DFT results

According to r2SCAN, a (100)-oriented surface of SrCaZnAsP (space group Cmc2_1) (SrCaZnAsP termination above SrCaZnAsP, from the bulk band edges) has an ionization energy of 3.90 eV.
According to HSE06, a (001)-oriented surface of Cu2Sc2O5 (space group Pna2_1) (a half layer of O termination above Cu, from the bulk band edges) has an ionization energy of 7.06 eV.